cobalt niobate (C2/m, #12) by PBEsol → mean distance from Nb to its 6 nearest neighbours 2.021 Å
NbTaTi₂O₈ (C222, #21) by PBE → mean distance from Nb to its 6 nearest neighbours 2.017 Å
Nb₃TaP₄ (C2, #5) by PBEsol → mean distance from Nb to its 6 nearest neighbours 2.521 Å, mean distance from Ta to its 6 nearest neighbours 2.520 Å
VNbTi₂O₈ (C222, #21) by PBE → mean distance from Nb to its 6 nearest neighbours 1.990 Å